First-principles data

Formula & System & Method & Result \\
\hline
gaseous GaH2I & name: dihydridoiodogallium & ωB97M-V//ωB97X-D3(BJ) & Ga 4p share of the extra electron's orbital in the relaxed anion 56 %; Ga 4s share of the extra electron's orbital in the relaxed anion 17 %; I 5p share of the extra electron's orbital in the relaxed anion 11 %; H 1s share of the extra electron's orbital in the relaxed anion 10 %; share of the extra electron's orbital in the relaxed anion that lies outside the free atoms' occupied shells 6 %; root-mean-square radius of the extra electron's orbital in the relaxed anion 2.1 Å \\
gaseous GaH2Cl & name: chlorodihydridogallium & ωB97M-V//ωB97X-D3(BJ) & Ga 4p share of the extra electron's orbital in the relaxed anion 59 %; Ga 4s share of the extra electron's orbital in the relaxed anion 17 %; H 1s share of the extra electron's orbital in the relaxed anion 11 %; Cl 3p share of the extra electron's orbital in the relaxed anion 7 %; share of the extra electron's orbital in the relaxed anion that lies outside the free atoms' occupied shells 6 %; root-mean-square radius of the extra electron's orbital in the relaxed anion 2.0 Å \\